First-principles data

1. MgNiO2 (space group I4/mmm, No. 139), ion: O, by: vacancy, directions: 1: HSE06 (on a learned potential's structures, which DFT didn't relax again where its forces were small, with any size correction from that potential's own relaxations, and in HSE06's lattice) (remark: here with no correction for the supercell's size) HSE06 hybrid-functional diffusion barrier of oxygen vacancies along the easiest route 2.78 eV